Computed values

gas-phase DEA reaction GeH2Cl2 + e⁻ → GeHCl2⁻ + H; CCSD(T)//ωB97X-D3(BJ) (remark: not checked against measurements); thermochemical threshold at 0 K: 0.45 eV
isolated Ag⁰–Cd⁰ atom pair, lowest state found, E(AB) − E(A) − E(B); scalar-relativistic r2SCAN (remark: not checked against measurements); potential energy of interaction with the atoms 0.8 Å apart: 623.4 eV; potential energy of interaction with the atoms 0.9 Å apart: 390.5 eV; potential energy of interaction with the atoms 1 Å apart: 252.7 eV; potential energy of interaction with the atoms 1.1 Å apart: 165.2 eV; potential energy of interaction with the atoms 1.2 Å apart: 109.7 eV; potential energy of interaction with the atoms 1.3 Å apart: 72.39 eV
NbF3* on Si-terminated NbSi2(10-12); detailed balance with unit sticking on r2SCAN+rVV10//rev-vdW-DF2 (remark: the same calculation in rev-vdW-DF2 missed its lab check on binding energies; the surface itself rearranges; some starts fell apart, so it may be short-lived); log10(kd/s⁻¹) for desorption at 200 °C: -19.4; log10(kd/s⁻¹) for desorption at 300 °C: -12.7; log10(kd/s⁻¹) for desorption at 400 °C: -8.1
the reaction cyclo[C(C)CHCHC(CC)CHCH]* → cyclo[C(C)CCHC(CC)CHCH]* + H* on Ru(0001); harmonic transition-state theory on r2SCAN+rVV10//rev-vdW-DF2 (remark: the same calculation in rev-vdW-DF2 missed its lab check on barriers); log10 of the forward rate constant in s⁻¹ at 200 °C: 4.7; log10 of the forward rate constant in s⁻¹ at 300 °C: 6.2; log10 of the forward rate constant in s⁻¹ at 400 °C: 7.3; log₁₀(k_−1/s⁻¹), reverse step, per site with θ = 1 for each reacting adsorbate, T = 300 °C: 7.6
adsorbed Pd cluster of size n = 3 on Si(111) whose top Si atoms each carry one H, putative global minimum, including any reaction with the surface; PBEsol (remark: the same calculation in r2SCAN+rVV10 missed its lab check; it reacts with the surface, and a lower structure may well be missing); Eb/n relative to isolated adatoms (positive = attractive): 0.15 eV; excess energy per atom relative to the bulk metal: 0.43 eV; cohesive energy per atom of the adsorbed cluster, including its bonding to the surface, vs. free atoms (positive = bound): 4.01 eV
amorphous In-Ga-Zn oxide (In:Ga:Zn = 3:1:1), O atom (neighbours Ga at 1.88 Å (which has 4 O), In at 2.10 Å (4 O), In at 2.12 Å (5 O); 2.56 Å from the defect) at an O vacancy (charge +2; the missing O was bonded to 3 In; nearest metals In at 2.6 Å, In at 2.6 Å, In at 2.7 Å, In at 3.1 Å and In at 3.5 Å), 1 eV broadening, energy scale calibrated to ZnO's measured peak; r2SCAN with half a core hole (remark: such values missed their lab check; a learned potential made the glass); O K-edge absorption threshold (taken at a cross-section of 0.25 Mb): 531.52 eV; normalized first moment of the O K-edge XAS spectrum over 528–548 eV: 538.47 eV; oxygen K-edge absorption peak energy (1st of 3 peaks): 534.4 eV; hν at the 2nd of 3 O K-edge absorption maxima: 539.7 eV; O K-edge XANES peak position (peak 3 of 3): 541.9 eV
Si (Fd-3m) with In on 1.85% of the Si sites (9.2×10²⁰ cm⁻³), periodic array of neutral dopants, at the undoped r2SCAN lattice, no spin-orbit coupling; r²SCAN (remark: not checked against measurements); ΔE on doping of the lowest split VBM level: -0.467 eV; weight of the lowest split VBM level in the spectral function: 27 %; valence band edge shift due to doping (second split component from the bottom): 0.302 eV; spectral weight in the next-to-lowest level arising from valence band edge splitting: 71 %
gas-phase DEA reaction SiH2ClI + e⁻ → SiHClI⁻ + H; r2SCAN-D4//ωB97X-D3(BJ) (remark: not checked against measurements); thermochemical threshold at 0 K: 1.18 eV